- Sr2PdO3 in Immm, Fe substituting for Pd, 1 in 5: LAK (remark: doubtful: it includes the strain energy of another functional's geometry) ΔE_sub -1.56 eV
- Sb2Te3 (antimony(III) telluride) in #166, 2D form, 2 ML: PBE+D3(BJ) mean nearest-neighbour (NN) spacing 3.029 angstrom, height difference Δz between the highest and lowest atoms 17.37 angstrom, average interlayer spacing 9.992 angstrom
- Ga2PAs, (100) surface slab, approximately 8 Å in thickness, {11-20}-oriented with respect to the parent hexagonal axes: revPBE IP 5.30 eV
- α-diniobium carbide in #62, (100)-oriented surface, film thickness 5.4 Å: optB88-vdW (remark: doubtful: it includes the strain energy of another functional's geometry) surface formation energy 3.16 J m-2
- AgBiSCl2 in #63, (100)-oriented surface, film thickness 4.0 Å: DFT-PBEsol mean nearest-neighbour (NN) spacing 2.511 angstrom, film thickness t from the outermost nuclear positions 2.970 angstrom, minimum nearest-neighbour distance 2.379 angstrom
- NiCu in #129, (110)-oriented surface, film thickness 5.3 Å: DFT-PBEsol (remark: doubtful) net magnetic moment μ 0.26 μB per atom
- HfZrC in #31: DFT (LDA) mean atomic volume 16.0 Å³ per atom
- YScSi2O7 in #5, Ga-on-Si substitution, 1/6 substitution: PBE0 calculated maximum bandgap in the neighbourhood of the Fermi energy 5.336 eV, calculated energy gap between occupied and unoccupied states 1.675 eV, net spin magnetic moment per cell 1 μB, largest on-site spin moment 0.624 μB